First-principles data

At the r²SCAN+rVV10 level, Fe5Ir (P4/mmm, #123) shows a density of electronic states g(E) within roughly 0.2 eV on either side of the Fermi level of 0.483 states/eV per atom, a spin polarisation in the vicinity of the Fermi level of -34.25 % and a largest local magnetic moment (spin contribution) of 3.081 Bohr magnetons.

According to rev-vdW-DF2, a sheet of FeCoPBr (Pmm2, #25) (1L) has a density of electronic states g(E) within roughly 0.2 eV on either side of the Fermi level of 0.686 states/eV per atom.

According to r²SCAN+rVV10, the (101) surface plane of MnAu4Ag (P4/mmm, #123) (film thickness 6.3 Å) (remark: not the ground state) has a density of electronic states g(E) within roughly 0.2 eV on either side of the Fermi level of 0.330 states/eV per atom, a spin polarisation in the vicinity of the Fermi level of -7.66 % and a largest local magnetic moment (spin contribution) of 4.376 Bohr magnetons.

At the HSE06+D3(BJ) level, Hf2VTe6 (C2/m, #12) shows a density of electronic states g(E) within roughly 0.2 eV on either side of the Fermi level of 0.178 states/eV per atom, a spin polarisation in the vicinity of the Fermi level of 12.47 % and a largest local magnetic moment (spin contribution) of 2.004 Bohr magnetons.

At the GGA-PBEsol level, the (110) surface plane of WRu2Zn (Fm-3m, #225) (film thickness 8.6 Å) shows a density of electronic states g(E) within roughly 0.2 eV on either side of the Fermi level of 0.616 states/eV per atom.

According to LDA, the (110) surface plane of Zr4Zn3Al (P4/mmm, #123) (film thickness 8.6 Å) has a density of electronic states g(E) within roughly 0.2 eV on either side of the Fermi level of 0.963 states/eV per atom.

At the LDA level, the (100) surface plane of SrMnNiAs2 (I-4m2, #119) (film thickness 8.0 Å) shows a density of electronic states g(E) within roughly 0.2 eV on either side of the Fermi level of 0.684 states/eV per atom, a spin polarisation in the vicinity of the Fermi level of -13.62 % and a largest local magnetic moment (spin contribution) of 2.524 Bohr magnetons.

According to SOGGA, the (001) surface plane of W2Mo9 (C2/m, #12) (film thickness 10.9 Å) has a density of electronic states g(E) within roughly 0.2 eV on either side of the Fermi level of 0.707 states/eV per atom.

At the GGA-PBEsol level, Hf2ZrCN2 (Immm, #71) shows a density of electronic states g(E) within roughly 0.2 eV on either side of the Fermi level of 0.270 states/eV per atom, an isotropic shear modulus μ (Hill approximation) of 183.5 GPa, a VRH Young's modulus of 448.1 GPa, a Poisson's ratio from the Hill-averaged bulk and shear moduli of 0.221, a polycrystalline longitudinal elastic wave velocity v_l of 6.698 km s⁻¹ and a shear sound speed (polycrystalline) of 4.009 km s⁻¹.

According to HSE, the (100) surface plane of RhCu3 (I4/mmm, #139) (film thickness 3.7 Å) has a density of electronic states g(E) within roughly 0.2 eV on either side of the Fermi level of 0.304 states/eV per atom.

At the r²SCAN level, the (110) surface plane of Zr3Ti2Ag (P4/mmm, #123) (film thickness 10.8 Å) shows a density of electronic states g(E) within roughly 0.2 eV on either side of the Fermi level of 1.316 states/eV per atom.

At the HSE level, the (10-10) surface plane of Hf2Co3Ge (P6_3/mmc, #194) (film thickness 8.6 Å) shows a density of electronic states g(E) within roughly 0.2 eV on either side of the Fermi level of 0.581 states/eV per atom.

At the r²SCAN level, the (001) surface plane of Fe5Co6Al (Immm, #71) (film thickness 11.9 Å) shows a density of electronic states g(E) within roughly 0.2 eV on either side of the Fermi level of 0.377 states/eV per atom, a spin polarisation in the vicinity of the Fermi level of -15.89 % and a largest local magnetic moment (spin contribution) of 3.161 Bohr magnetons.

According to v2-sregTM, NbW4Mo (Amm2) has a density of electronic states g(E) within roughly 0.2 eV on either side of the Fermi level of 0.421 states/eV per atom.

At the LDA level, V2CuGa (P2_1/m, #11) shows a density of electronic states g(E) within roughly 0.2 eV on either side of the Fermi level of 0.652 states/eV per atom.

At the r²SCAN level, the (11-20) surface plane of Gd2CCl (R-3m, #166) (film thickness 5.5 Å) shows a density of electronic states g(E) within roughly 0.2 eV on either side of the Fermi level of 0.229 states/eV per atom, a spin polarisation in the vicinity of the Fermi level of 99.99 % and a largest local magnetic moment (spin contribution) of 7.127 Bohr magnetons.